Computed values

one adsorbed cobalt atom at a step with a triangular microfacet (B type) on the (111) surface of palladium by transition-state theory on PBEsol (remark: the same calculation in r2SCAN+rVV10 missed its lab check on barriers; the adatom is metastable, as it's lower once it enters or rearranges the surface) -> single-path rate of adatom descent at the step via the hopping mechanism at 25 °C 2.7 s⁻¹, single-path rate of adatom descent at the step via the hopping mechanism at 100 °C 720 s⁻¹, single-path rate of adatom descent at the step via the hopping mechanism at 250 °C 410000 s⁻¹, single-path rate of adatom descent at the step via the hopping mechanism at 400 °C 1.4e+07 s⁻¹
Bi monomer at a close-packed step on W(110) by transition-state theory on r²SCAN+rVV10 (remark: this method missed its lab check on barriers; the slab's magnetism may be an artefact) -> single-path rate of adatom descent at the step via the hopping mechanism at 25 °C 0.23 s⁻¹, single-path rate of adatom descent at the step via the hopping mechanism at 100 °C 85 s⁻¹, single-path rate of adatom descent at the step via the hopping mechanism at 250 °C 70000 s⁻¹, single-path rate of adatom descent at the step via the hopping mechanism at 400 °C 2.9e+06 s⁻¹